Relaxed structures from a DFT study of a free-standing (100) film of 6 cation layers cut from polar orthorhombic (Pca21) Hf0.5Zr0.5O2; polar axis c, Hf and Zr in alternate planes, 1×2 cell, bare, doped with 1 N for O and 1 F for O per 51 Å² cell

They can include metastable forms, forms that only their symmetry keeps from distorting, and reference structures, such as a clean host or a free molecule. Many lattices were held, and may come from another functional. Learned potentials proposed many of the starting structures, and made any amorphous part.

A film (1 F, 12 Hf, 1 N, 46 O and 12 Zr atoms), relaxed in r2SCAN+rVV10:
72
Lattice="5.0387 0 0 0 10.1229 0 0 0 29.3" pbc="T T F"
O 2.468 2.391 7.005
O 2.471 7.454 6.986
O 5.011 5.102 7.144
O 5.012 0.045 7.155
Zr 1.265 3.702 7.894
Zr 1.273 8.761 7.889
Hf 3.714 1.22 8.115
Hf 3.713 6.283 8.099
O 4.817 2.762 8.78
O 4.821 7.819 8.77
O 2.397 4.959 9.028
O 2.397 10.018 9.034
O 2.411 2.417 9.613
O 2.413 7.479 9.584
O 4.793 0.311 9.878
O 4.794 5.368 9.864
Zr 3.723 3.7 10.521
Zr 3.722 8.757 10.516
Hf 1.316 1.167 10.821
Hf 1.322 6.23 10.797
O 0.287 2.87 11.418
O 0.303 7.937 11.399
O 2.659 4.958 11.798
O 2.661 10.02 11.806
O 2.655 2.411 12.211
O 2.678 7.476 12.158
O 0.279 5.426 12.528
O 0.272 0.368 12.552
Zr 1.3 3.673 13.167
Zr 1.328 8.737 13.156
Hf 3.686 6.2 13.445
Hf 3.685 1.137 13.484
O 4.723 7.936 14.029
O 4.701 2.882 14.056
O 2.346 4.94 14.467
O 2.348 10.003 14.492
O 2.359 7.457 14.76
O 2.333 2.39 14.861
O 4.745 0.364 15.192
O 4.733 5.4 15.16
Zr 3.699 3.659 15.806
Zr 3.727 8.72 15.797
Hf 1.334 6.185 16.05
Hf 1.319 1.096 16.165
O 0.258 2.825 16.747
O 0.338 7.911 16.653
O 2.647 4.927 17.093
O 2.68 9.978 17.119
O 2.718 7.421 17.377
O 2.66 2.389 17.58
O 0.239 0.234 17.816
O 0.261 5.393 17.759
Zr 1.254 3.726 18.444
Zr 1.365 8.649 18.451
Hf 3.644 6.164 18.721
Hf 3.704 1.056 18.775
O 4.754 7.818 19.337
O 0.112 2.43 19.53
O 2.496 4.768 19.695
O 2.297 10.012 19.672
N 2.361 7.36 20.122
O 4.947 5.071 20.284
O 2.687 2.281 20.391
O 4.698 0.103 20.526
Hf 1.13 1.265 21.128
Zr 3.755 8.536 21.054
Zr 3.774 3.728 21.271
Hf 1.325 6.081 21.267
O 5.013 7.382 22.059
O 0.124 2.584 22.2
F 2.267 9.997 22.223
O 2.581 4.935 22.314

A film (1 F, 12 Hf, 1 N, 46 O and 12 Zr atoms), relaxed in r2SCAN+rVV10:
72
Lattice="5.0387 0 0 0 10.1229 0 0 0 29.3" pbc="T T F"
O 2.469 2.343 6.994
O 2.468 7.404 6.998
O 5.012 5.059 7.158
O 5.011 10.12 7.156
Zr 1.27 3.65 7.894
Zr 1.268 8.712 7.895
Hf 3.711 1.174 8.109
Hf 3.712 6.235 8.113
O 4.814 2.717 8.776
O 4.813 7.779 8.779
O 2.393 4.911 9.036
O 2.393 9.973 9.034
O 2.405 2.373 9.592
O 2.405 7.434 9.6
O 4.785 0.271 9.88
O 4.786 5.333 9.883
Zr 3.715 3.653 10.519
Zr 3.715 8.715 10.521
Hf 1.315 1.129 10.81
Hf 1.315 6.19 10.816
O 0.3 2.843 11.405
O 0.296 7.903 11.408
O 2.66 4.92 11.809
O 2.658 9.981 11.806
O 2.671 2.377 12.169
O 2.665 7.436 12.184
O 0.279 0.342 12.551
O 0.279 5.405 12.556
Zr 1.318 3.639 13.158
Zr 1.311 8.699 13.16
Hf 3.681 1.109 13.463
Hf 3.685 6.171 13.475
O 4.7 2.863 14.029
O 4.692 7.932 14.034
O 2.341 4.912 14.491
O 2.335 9.974 14.484
O 2.335 2.364 14.778
O 2.332 7.425 14.808
O 4.718 0.346 15.197
O 4.731 5.407 15.199
Zr 3.704 3.627 15.795
Zr 3.692 8.702 15.795
Hf 1.331 1.096 16.098
Hf 1.337 6.136 16.121
O 0.326 2.854 16.671
O 0.297 7.902 16.681
O 2.701 4.904 17.117
O 2.665 9.965 17.113
O 2.691 2.344 17.409
O 2.669 7.423 17.476
O 0.282 0.332 17.839
O 0.305 5.371 17.838
Zr 1.288 8.71 18.414
Zr 1.323 3.575 18.465
Hf 3.721 6.147 18.721
Hf 3.665 1.133 18.77
O 4.719 2.815 19.345
O 4.83 7.781 19.39
O 2.369 4.921 19.68
O 2.386 9.905 19.715
N 2.338 2.339 20.182
O 2.457 7.383 20.254
O 4.805 0.162 20.452
O 4.755 5.243 20.46
Zr 3.548 3.709 21.074
Hf 1.407 0.923 21.237
Zr 3.781 8.687 21.184
Hf 1.251 6.151 21.28
F 5.035 2.404 22.068
O 0.087 7.563 22.131
O 2.356 4.839 22.269
O 2.582 9.895 22.306

A film (1 F, 12 Hf, 1 N, 46 O and 12 Zr atoms), relaxed in r2SCAN+rVV10:
72
Lattice="5.0387 0 0 0 10.1229 0 0 0 29.3" pbc="T T F"
O 2.48 2.389 6.991
O 2.477 7.446 7.007
O 5.021 0.039 7.15
O 5.022 5.103 7.164
Zr 1.283 3.695 7.896
Zr 1.276 8.758 7.897
Hf 3.722 1.218 8.104
Hf 3.723 6.278 8.12
O 4.828 2.757 8.775
O 4.824 7.823 8.781
O 2.404 4.955 9.043
O 2.404 10.019 9.033
O 2.419 2.417 9.587
O 2.418 7.477 9.613
O 4.799 0.309 9.871
O 4.798 5.375 9.888
Zr 3.729 3.694 10.521
Zr 3.731 8.759 10.524
Hf 1.33 1.168 10.801
Hf 1.328 6.227 10.825
O 0.314 2.88 11.403
O 0.302 7.936 11.414
O 2.673 4.957 11.815
O 2.669 10.019 11.8
O 2.688 2.415 12.158
O 2.669 7.47 12.207
O 0.29 0.37 12.535
O 0.288 5.438 12.564
Zr 1.338 3.677 13.159
Zr 1.312 8.734 13.165
Hf 3.695 1.141 13.447
Hf 3.698 6.204 13.491
O 4.726 2.885 14.028
O 4.703 7.96 14.045
O 2.359 4.944 14.504
O 2.349 10.007 14.466
O 2.36 2.398 14.756
O 2.342 7.455 14.854
O 4.733 0.359 15.173
O 4.752 5.437 15.212
Zr 3.728 3.661 15.793
Zr 3.699 8.734 15.805
Hf 1.345 1.128 16.056
Hf 1.346 6.162 16.168
O 0.357 2.882 16.654
O 0.272 7.905 16.714
O 2.711 4.919 17.138
O 2.656 9.994 17.086
O 2.727 2.363 17.368
O 2.636 7.44 17.576
O 0.286 0.36 17.786
O 0.294 5.365 17.865
Zr 1.231 8.773 18.435
Zr 1.366 3.575 18.451
Hf 3.662 1.144 18.733
Hf 3.741 6.16 18.778
O 4.76 2.802 19.322
O 4.864 7.755 19.452
O 2.336 4.952 19.7
O 2.525 9.81 19.669
N 2.372 2.305 20.121
O 4.93 0.115 20.361
O 4.748 5.234 20.541
O 2.521 7.345 20.45
Zr 3.717 3.55 21.136
Zr 3.692 8.828 21.134
Hf 1.298 1.117 21.321
Hf 1.385 5.943 21.275
O 5.026 2.399 22.115
F 0.128 7.525 22.144
O 2.435 4.703 22.309
O 2.539 9.959 22.283

A film (1 F, 12 Hf, 1 N, 46 O and 12 Zr atoms), relaxed in r2SCAN+rVV10:
72
Lattice="5.0387 0 0 0 10.1229 0 0 0 29.5" pbc="T T F"
O 4.84 0.953 7.015
O 4.84 6.011 7.009
O 2.321 3.27 7.233
O 2.322 8.334 7.229
Zr 1.087 4.771 7.888
Zr 1.089 9.833 7.889
Hf 3.638 2.101 8.173
Hf 3.639 7.163 8.167
O 4.88 3.553 8.759
O 4.879 8.615 8.754
O 2.522 0.573 9.085
O 2.523 5.635 9.081
O 0.023 0.931 9.642
O 0.024 5.993 9.633
O 2.723 2.951 9.989
O 2.726 8.012 9.982
Zr 3.955 4.507 10.539
Zr 3.954 9.567 10.542
Hf 1.445 1.716 10.91
Hf 1.445 6.779 10.901
O 0.21 3.252 11.424
O 0.218 8.32 11.413
O 2.511 0.183 11.868
O 2.51 5.243 11.865
O 5.01 0.6 12.277
O 5.011 5.661 12.257
O 2.303 2.565 12.696
O 2.301 7.628 12.682
Zr 1.044 4.116 13.21
Zr 1.052 9.18 13.215
Hf 3.564 1.299 13.61
Hf 3.566 6.363 13.591
O 4.801 2.847 14.108
O 4.787 7.925 14.078
O 2.495 4.835 14.569
O 2.493 9.901 14.573
O 5.035 5.262 14.91
O 5.035 0.205 14.951
O 2.698 2.162 15.382
O 2.711 7.223 15.353
Zr 3.96 3.707 15.891
Zr 3.955 8.769 15.884
Hf 1.445 0.903 16.306
Hf 1.46 5.937 16.256
O 0.222 7.504 16.749
O 0.173 2.427 16.828
O 2.519 4.429 17.24
O 2.533 9.506 17.236
O 5.021 4.869 17.572
O 5.032 9.901 17.653
O 2.323 6.824 18.007
O 2.308 1.765 18.079
Zr 1.063 8.312 18.54
Zr 1.006 3.316 18.621
Hf 3.592 0.525 18.949
Hf 3.615 5.542 18.934
O 4.759 7.165 19.475
O 4.867 1.969 19.565
O 2.525 4.044 19.841
O 2.404 9.217 19.871
N 5.02 4.478 20.341
O 4.929 9.513 20.487
O 2.585 6.543 20.638
O 2.676 1.461 20.758
Zr 3.796 3.088 21.237
Zr 3.868 7.928 21.338
Hf 1.469 0.14 21.476
Hf 1.337 5.356 21.553
F 0.198 1.652 22.283
O 0.134 6.795 22.304
O 2.568 4.079 22.481
O 2.603 9.062 22.491

A film (1 F, 12 Hf, 1 N, 46 O and 12 Zr atoms), relaxed in r2SCAN+rVV10:
72
Lattice="5.0387 0 0 0 10.1229 0 0 0 29.4" pbc="T T F"
O 2.476 2.361 7.035
O 2.475 7.42 7.024
O 5.02 0.017 7.197
O 5.019 5.076 7.193
Zr 1.276 3.667 7.931
Zr 1.278 8.727 7.927
Hf 3.717 6.254 8.144
Hf 3.719 1.191 8.151
O 4.819 2.738 8.815
O 4.816 7.8 8.808
O 2.398 4.93 9.073
O 2.399 9.989 9.071
O 2.411 2.39 9.637
O 2.406 7.455 9.619
O 4.789 0.295 9.924
O 4.788 5.355 9.918
Zr 3.724 3.672 10.556
Zr 3.717 8.733 10.552
Hf 1.325 6.209 10.843
Hf 1.319 1.149 10.857
O 0.309 2.87 11.444
O 0.306 7.925 11.436
O 2.668 4.938 11.845
O 2.663 9.999 11.849
O 2.678 2.395 12.222
O 2.682 7.456 12.188
O 0.283 0.368 12.596
O 0.294 5.429 12.59
Zr 1.327 3.664 13.195
Zr 1.32 8.713 13.187
Hf 3.686 1.118 13.517
Hf 3.691 6.192 13.497
O 4.708 2.889 14.07
O 4.685 7.957 14.062
O 2.35 4.934 14.529
O 2.326 9.993 14.533
O 2.342 2.393 14.843
O 2.307 7.442 14.77
O 4.711 0.385 15.247
O 4.721 5.451 15.245
Zr 3.717 3.669 15.81
Zr 3.684 8.671 15.833
Hf 1.32 1.115 16.13
Hf 1.373 6.209 16.161
O 0.299 2.863 16.725
O 0.349 7.972 16.709
O 2.691 10.015 17.149
O 2.663 4.874 17.171
O 2.662 2.363 17.534
N 2.75 7.435 17.459
O 0.3 0.338 17.871
O 0.27 5.371 17.864
Zr 1.463 8.72 18.374
Zr 1.279 3.624 18.478
Hf 3.625 6.079 18.704
Hf 3.721 1.102 18.771
O 4.785 2.734 19.446
F 4.873 7.738 19.374
O 2.328 4.896 19.742
O 2.42 9.963 19.752
O 2.405 2.353 20.295
O 2.474 7.407 20.271
O 4.819 0.092 20.489
O 4.777 5.238 20.511
Zr 3.711 3.683 21.244
Hf 1.249 1.097 21.342
Hf 1.297 6.127 21.325
Zr 3.641 8.805 21.305
O 0.038 7.593 22.042
O 5.035 2.466 22.144
O 2.443 4.878 22.332
O 2.43 9.994 22.376

A film (1 F, 12 Hf, 1 N, 46 O and 12 Zr atoms), relaxed in r2SCAN+rVV10:
72
Lattice="5.0387 0 0 0 10.1229 0 0 0 29.3" pbc="T T F"
O 2.529 2.418 6.98
O 2.535 7.481 7.015
O 0.03 0.064 7.136
O 0.038 5.136 7.163
Zr 1.334 3.722 7.891
Zr 1.325 8.793 7.892
Hf 3.772 1.246 8.092
Hf 3.78 6.309 8.124
O 4.876 2.783 8.769
O 4.888 7.848 8.792
O 2.462 4.983 9.033
O 2.453 10.05 9.022
O 2.459 2.451 9.573
O 2.483 7.503 9.63
O 4.85 0.33 9.85
O 4.859 5.398 9.892
Zr 3.762 3.73 10.515
Zr 3.795 8.788 10.528
Hf 1.372 1.2 10.784
Hf 1.38 6.261 10.834
O 0.331 2.893 11.409
O 0.359 7.962 11.43
O 2.712 4.986 11.81
O 2.713 10.055 11.778
O 2.705 2.449 12.14
O 2.738 7.505 12.241
O 0.325 0.381 12.505
O 0.333 5.467 12.571
Zr 1.352 3.7 13.156
Zr 1.381 8.781 13.169
Hf 3.737 1.181 13.409
Hf 3.772 6.237 13.526
O 4.725 2.92 14.03
O 4.836 7.945 14.107
O 2.399 4.98 14.487
O 2.423 10.05 14.45
O 2.342 2.423 14.727
O 2.463 7.511 14.894
O 4.796 0.401 15.107
O 4.798 5.402 15.253
Zr 3.699 3.628 15.822
Zr 3.846 8.857 15.862
Hf 1.405 1.164 16.073
Hf 1.42 6.229 16.052
O 0.335 2.855 16.688
O 0.205 7.716 16.774
O 2.618 4.943 17.143
O 2.52 9.88 17.073
N 2.761 2.325 17.417
O 0.042 0.038 17.612
O 2.582 7.407 17.62
F 0.124 5.19 17.866
Zr 1.419 3.451 18.437
Zr 1.188 8.675 18.485
Hf 3.66 1.006 18.69
Hf 3.536 6.125 18.847
O 0.093 2.254 19.383
O 5.025 7.376 19.473
O 2.174 4.914 19.721
O 2.287 9.959 19.658
O 2.516 2.372 20.24
O 2.473 7.393 20.334
O 4.771 10.013 20.376
O 4.615 5.047 20.483
Hf 1.038 1.221 21.125
Hf 0.991 6.272 21.218
Zr 3.424 3.783 21.406
Zr 3.483 8.853 21.353
O 4.87 2.496 22.088
O 2.246 0.016 22.242
O 4.863 7.586 22.168
O 2.148 5.021 22.32

A film (1 F, 12 Hf, 1 N, 46 O and 12 Zr atoms), relaxed in r2SCAN+rVV10:
72
Lattice="5.0387 0 0 0 10.1229 0 0 0 29.4" pbc="T T F"
O 2.502 2.386 7.008
O 2.507 7.45 7.007
O 0.007 0.039 7.167
O 0.011 5.103 7.159
Zr 1.304 3.697 7.902
Zr 1.306 8.758 7.904
Hf 3.746 1.216 8.122
Hf 3.752 6.279 8.118
O 4.852 2.757 8.783
O 4.856 7.819 8.79
O 2.433 4.956 9.04
O 2.429 10.016 9.049
O 2.446 2.413 9.612
O 2.449 7.477 9.609
O 4.822 0.311 9.891
O 4.831 5.366 9.879
Zr 3.758 3.695 10.529
Zr 3.757 8.757 10.534
Hf 1.352 1.168 10.825
Hf 1.359 6.223 10.815
O 0.333 2.875 11.414
O 0.333 7.931 11.419
O 2.701 4.957 11.806
O 2.689 10.015 11.822
O 2.698 2.409 12.199
O 2.706 7.471 12.193
O 0.318 5.43 12.546
O 0.304 0.363 12.563
Zr 1.347 3.675 13.177
Zr 1.349 8.73 13.166
Hf 3.714 1.141 13.482
Hf 3.735 6.199 13.472
O 4.752 2.865 14.038
O 4.736 7.96 14.051
O 2.401 4.946 14.472
O 2.359 10.006 14.506
O 2.365 2.396 14.824
O 2.38 7.454 14.816
O 4.741 0.369 15.222
O 4.803 5.41 15.184
Zr 3.734 3.681 15.816
Zr 3.724 8.72 15.802
Hf 1.348 1.124 16.113
Hf 1.39 6.17 16.125
O 0.33 2.855 16.733
O 0.32 7.937 16.693
O 2.677 9.977 17.141
N 2.715 4.909 17.165
O 2.715 2.317 17.485
O 2.678 7.464 17.513
O 0.276 0.316 17.855
O 0.301 5.433 17.868
Zr 1.458 3.759 18.334
Zr 1.258 8.67 18.456
Hf 3.641 0.994 18.72
Hf 3.666 6.126 18.746
F 4.797 2.716 19.333
O 4.747 7.816 19.401
O 2.336 9.935 19.714
O 2.372 4.89 19.807
O 2.471 2.318 20.245
O 2.374 7.393 20.282
O 4.769 0.179 20.472
O 4.792 5.15 20.484
Zr 3.707 8.715 21.203
Hf 1.297 1.049 21.304
Zr 3.634 3.721 21.299
Hf 1.247 6.119 21.347
O 0.044 2.514 22.021
O 5.025 7.514 22.115
O 2.445 9.921 22.301
O 2.43 4.9 22.393

A film (1 F, 12 Hf, 1 N, 46 O and 12 Zr atoms), relaxed in r2SCAN+rVV10:
72
Lattice="5.0387 0 0 0 10.1229 0 0 0 29.5" pbc="T T F"
O 4.86 0.968 6.994
O 4.857 6.023 6.986
O 2.342 3.285 7.214
O 2.339 8.347 7.209
Zr 1.106 4.787 7.867
Zr 1.108 9.849 7.869
Hf 3.658 7.176 8.145
Hf 3.658 2.115 8.153
O 4.902 3.565 8.74
O 4.897 8.63 8.73
O 2.545 0.586 9.064
O 2.544 5.647 9.061
O 0.047 0.944 9.621
O 0.045 6.006 9.606
O 2.745 2.963 9.969
O 2.748 8.024 9.961
Zr 3.979 4.52 10.518
Zr 3.974 9.582 10.52
Hf 1.469 1.726 10.891
Hf 1.464 6.79 10.877
O 0.23 3.259 11.408
O 0.241 8.335 11.385
O 2.532 0.193 11.848
O 2.529 5.253 11.846
O 5.027 5.672 12.221
O 5.031 0.614 12.256
O 2.337 2.579 12.673
O 2.317 7.635 12.661
Zr 1.072 4.13 13.183
Zr 1.073 9.191 13.185
Hf 3.594 1.323 13.6
Hf 3.58 6.364 13.568
O 4.802 7.933 14.044
O 4.853 2.85 14.106
O 2.525 4.832 14.561
O 2.517 9.908 14.552
O 0.031 5.285 14.842
O 0.022 0.2 14.923
O 2.736 7.224 15.338
O 2.734 2.165 15.371
Zr 3.975 8.759 15.839
Zr 4.023 3.742 15.885
Hf 1.443 5.925 16.243
Hf 1.478 0.897 16.257
O 0.268 7.546 16.723
O 0.191 2.376 16.808
O 2.517 4.402 17.217
O 2.558 9.502 17.231
N 5.027 4.873 17.554
O 0.017 9.904 17.658
O 2.358 1.772 18.026
O 2.353 6.827 17.998
Zr 1.101 3.411 18.448
Zr 1.055 8.293 18.543
Hf 3.535 0.431 18.875
Hf 3.622 5.559 18.892
F 4.883 1.977 19.457
O 4.805 7.114 19.521
O 2.404 9.196 19.842
O 2.474 4.129 19.869
O 4.988 4.375 20.374
O 4.934 9.547 20.431
O 2.71 1.476 20.656
O 2.595 6.576 20.695
Zr 3.8 2.984 21.395
Zr 3.861 7.972 21.359
Hf 1.403 0.269 21.491
Hf 1.371 5.314 21.503
O 0.195 1.785 22.157
O 0.114 6.715 22.247
O 2.593 4.106 22.514
O 2.584 9.143 22.46

A film (1 F, 12 Hf, 1 N, 46 O and 12 Zr atoms), relaxed in r2SCAN+rVV10:
72
Lattice="5.0387 0 0 0 10.1229 0 0 0 29.3" pbc="T T F"
O 2.534 2.344 6.993
O 2.509 7.388 7.013
O 0.026 5.05 7.183
O 0.027 10.12 7.173
Zr 1.335 3.639 7.906
Zr 1.311 8.697 7.91
Hf 3.757 1.168 8.121
Hf 3.76 6.228 8.13
O 4.876 2.704 8.801
O 4.835 7.792 8.792
O 2.437 9.963 9.041
O 2.453 4.897 9.051
O 2.455 2.366 9.584
O 2.427 7.428 9.615
O 4.818 0.275 9.902
O 4.835 5.344 9.898
Zr 3.791 3.638 10.513
Zr 3.733 8.715 10.53
Hf 1.337 1.145 10.823
Hf 1.349 6.188 10.858
O 0.412 2.888 11.433
O 0.306 7.901 11.427
O 2.735 4.922 11.826
O 2.68 9.991 11.832
O 2.833 2.393 12.113
O 2.684 7.452 12.199
O 0.316 0.392 12.573
O 0.339 5.418 12.586
Zr 1.526 3.653 13.143
Zr 1.313 8.712 13.174
Hf 3.616 1.055 13.494
Hf 3.752 6.215 13.492
F 4.758 2.912 13.987
O 4.717 7.96 14.072
O 2.378 4.996 14.483
O 2.333 9.941 14.504
N 2.381 2.404 14.739
O 2.362 7.459 14.843
O 4.728 0.389 15.178
O 4.75 5.387 15.192
Zr 3.6 3.69 15.868
Zr 3.685 8.753 15.851
Hf 1.339 1.173 16.087
Hf 1.299 6.207 16.116
O 0.234 2.862 16.666
O 0.276 7.922 16.703
O 2.603 4.953 17.13
O 2.644 10.025 17.12
O 2.592 2.403 17.53
O 2.632 7.464 17.526
O 0.215 0.305 17.825
O 0.201 5.383 17.825
Zr 1.214 3.68 18.479
Zr 1.245 8.749 18.481
Hf 3.657 1.104 18.756
Hf 3.653 6.179 18.784
O 4.736 2.745 19.387
O 4.778 7.792 19.408
O 2.332 4.913 19.704
O 2.357 9.971 19.71
O 2.375 2.346 20.284
O 2.406 7.403 20.294
O 4.792 0.143 20.458
O 4.776 5.201 20.466
Zr 3.688 3.663 21.224
Zr 3.708 8.731 21.232
Hf 1.257 1.064 21.343
Hf 1.253 6.128 21.335
O 5.027 2.467 22.111
O 0.005 7.536 22.123
O 2.43 4.868 22.302
O 2.446 9.933 22.307

A film (1 F, 12 Hf, 1 N, 46 O and 12 Zr atoms), relaxed in r2SCAN+rVV10:
72
Lattice="5.0387 0 0 0 10.1229 0 0 0 29.3" pbc="T T F"
O 2.56 2.413 6.988
O 2.515 7.459 7.014
O 0.047 0.058 7.194
O 0.018 5.121 7.169
Zr 1.341 3.719 7.878
Zr 1.327 8.755 7.932
Hf 3.784 1.244 8.121
Hf 3.763 6.295 8.134
O 4.923 2.757 8.789
O 4.84 7.855 8.802
O 2.432 4.981 9.041
O 2.435 10.061 9.054
O 2.495 2.455 9.565
O 2.429 7.51 9.614
O 4.825 5.402 9.894
O 4.813 0.343 9.964
Zr 3.785 3.723 10.559
Zr 3.74 8.773 10.56
Hf 1.419 1.231 10.741
Hf 1.355 6.241 10.847
O 0.344 2.859 11.415
O 0.341 7.994 11.434
O 2.699 4.96 11.819
O 2.611 10.018 11.844
O 2.7 2.414 12.121
O 2.716 7.46 12.192
F 0.267 0.413 12.585
O 0.315 5.472 12.55
Zr 1.355 3.659 13.219
Zr 1.385 8.644 13.232
Hf 3.734 6.191 13.511
Hf 3.536 1.244 13.608
O 4.685 2.941 14.02
O 4.712 7.98 14.041
O 2.334 5.002 14.496
O 2.281 9.971 14.514
N 2.294 2.41 14.797
O 2.357 7.468 14.82
O 4.704 0.378 15.162
O 4.735 5.444 15.204
Zr 3.643 3.666 15.813
Zr 3.701 8.765 15.85
Hf 1.292 1.16 16.137
Hf 1.324 6.185 16.142
O 0.205 2.84 16.748
O 0.288 7.923 16.685
O 2.642 4.934 17.137
O 2.63 10.007 17.121
O 2.639 7.445 17.51
O 2.574 2.376 17.561
O 0.188 0.266 17.828
O 0.241 5.39 17.832
Zr 1.228 3.667 18.505
Zr 1.254 8.722 18.484
Hf 3.654 1.101 18.775
Hf 3.663 6.155 18.771
O 4.763 2.711 19.429
O 4.767 7.785 19.395
O 2.357 4.899 19.718
O 2.34 9.969 19.71
O 2.393 2.336 20.317
O 2.395 7.396 20.272
O 4.782 0.13 20.476
O 4.801 5.177 20.456
Zr 3.706 3.653 21.245
Zr 3.703 8.715 21.229
Hf 1.264 6.116 21.334
Hf 1.253 1.054 21.353
O 5.038 2.458 22.142
O 0 7.515 22.114
O 2.449 4.873 22.312
O 2.435 9.908 22.307

A film (1 F, 12 Hf, 1 N, 46 O and 12 Zr atoms), relaxed in r2SCAN+rVV10:
72
Lattice="5.0387 0 0 0 10.1229 0 0 0 29.3" pbc="T T F"
O 2.451 2.369 6.998
O 2.452 7.452 6.997
O 4.991 5.095 7.142
O 4.997 0.032 7.167
Zr 1.25 3.688 7.882
Zr 1.254 8.751 7.905
Hf 3.697 1.212 8.118
Hf 3.694 6.27 8.102
O 4.799 2.755 8.773
O 4.799 7.809 8.785
O 2.373 4.949 9.013
O 2.383 10.009 9.05
O 2.393 2.41 9.602
O 2.387 7.469 9.596
O 4.78 0.302 9.891
O 4.766 5.365 9.861
Zr 3.703 3.694 10.522
Zr 3.701 8.748 10.517
Hf 1.31 1.167 10.818
Hf 1.281 6.227 10.804
O 0.264 2.849 11.404
O 0.286 7.949 11.415
O 2.613 4.958 11.774
O 2.666 10.021 11.821
O 2.666 2.418 12.187
O 2.653 7.472 12.176
O 0.219 5.416 12.523
O 0.293 0.38 12.573
Zr 1.303 3.696 13.16
Zr 1.317 8.733 13.151
Hf 3.694 1.154 13.459
Hf 3.648 6.196 13.472
O 4.708 7.968 14.037
O 4.696 2.888 14.086
N 2.314 4.935 14.516
O 2.366 9.997 14.504
O 2.297 2.347 14.791
O 2.341 7.497 14.812
O 4.747 0.376 15.213
O 4.72 5.482 15.223
Zr 3.562 3.765 15.672
Zr 3.756 8.697 15.781
Hf 1.409 1.023 16.068
Hf 1.382 6.158 16.081
F 0.316 2.863 16.662
O 0.352 7.944 16.699
O 2.732 9.967 17.118
O 2.71 4.922 17.188
O 2.62 2.359 17.466
O 2.711 7.427 17.491
O 0.323 0.351 17.813
O 0.32 5.336 17.823
Zr 1.339 8.714 18.445
Zr 1.392 3.704 18.544
Hf 3.726 1.104 18.717
Hf 3.766 6.167 18.731
O 4.811 2.769 19.298
O 4.84 7.807 19.377
O 2.472 4.928 19.738
O 2.417 9.987 19.687
O 2.461 2.372 20.243
O 2.466 7.417 20.256
O 4.852 0.164 20.436
O 4.923 5.192 20.452
Zr 3.801 3.677 21.204
Zr 3.791 8.732 21.191
Hf 1.354 1.051 21.293
Hf 1.363 6.142 21.347
O 0.103 2.476 22.061
O 0.085 7.541 22.098
O 2.561 4.883 22.303
O 2.526 9.926 22.277

A film (1 F, 12 Hf, 1 N, 46 O and 12 Zr atoms), relaxed in r2SCAN+rVV10:
72
Lattice="5.0387 0 0 0 10.1229 0 0 0 29.5" pbc="T T F"
O 3.478 2.312 7.008
O 3.492 7.386 7.02
O 0.737 4.835 7.259
O 0.742 9.9 7.262
Zr 2.253 3.605 7.902
Zr 2.252 8.664 7.908
Hf 4.619 1.117 8.182
Hf 4.625 6.177 8.187
O 1.032 2.359 8.785
O 1.048 7.406 8.782
O 3.083 0.009 9.097
O 3.089 5.073 9.085
O 3.456 2.545 9.607
O 3.458 7.608 9.635
O 0.425 0.217 10.014
O 0.443 5.271 10.018
Hf 2.001 1.424 10.531
Hf 2.007 6.485 10.545
Zr 4.282 3.938 10.908
Zr 4.245 9.037 10.926
O 0.718 7.753 11.421
O 0.761 2.688 11.456
O 2.698 5.006 11.86
O 2.644 10.086 11.887
O 3.156 2.426 12.192
O 3.098 7.498 12.255
O 5.031 9.855 12.744
O 0.015 4.742 12.758
Zr 1.693 3.58 13.192
Zr 1.55 8.574 13.217
Hf 3.649 0.981 13.621
Hf 3.831 6.084 13.621
F 0.215 2.277 14.037
O 0.319 7.308 14.124
O 2.267 5.068 14.54
O 2.215 10.004 14.592
N 2.61 2.48 14.84
O 2.726 7.54 14.933
O 4.632 0.24 15.367
O 4.655 5.249 15.406
Hf 1.202 6.452 15.901
Hf 1.231 1.371 15.952
Zr 3.381 3.898 16.226
Zr 3.453 8.994 16.28
O 4.996 2.708 16.719
O 5.004 7.767 16.777
O 1.881 5.014 17.226
O 1.928 10.075 17.258
O 2.321 2.429 17.649
O 2.336 7.5 17.64
O 4.256 4.745 18.075
O 4.306 9.839 18.071
Zr 0.755 3.526 18.577
Zr 0.781 8.568 18.613
Hf 3.03 6.038 18.95
Hf 3.042 0.99 18.969
O 4.61 2.189 19.488
O 4.592 7.252 19.489
O 1.567 4.931 19.862
O 1.585 9.994 19.877
O 1.956 2.398 20.429
O 1.938 7.467 20.42
O 4.003 0.053 20.727
O 3.987 5.12 20.725
Hf 0.42 1.293 21.325
Hf 0.409 6.35 21.32
Zr 2.788 3.861 21.604
Zr 2.789 8.923 21.603
O 4.302 2.632 22.25
O 4.293 7.688 22.251
O 1.553 0.084 22.492
O 1.544 5.145 22.485
